AgInSe2 [#166], uniaxial strain ∥ [1-100]: +0.75% / LDA / calculated band gap 0.00 eV [experiment: unstrained AgInSe2 (chalcopyrite, I-42d): band gap 1.24 eV (300 K)]
CaMgGe [#216] / PBEsol / calculated band gap 0.66 eV
Ba2Sb2O7 [Imma] / GW (G₀W₀@r2SCAN) / calculated band gap 3.19 eV
layered hexagonal MgMoN2, +0.8% biaxial strain parallel to (11-20) / SCAN / calculated band gap 0.89 eV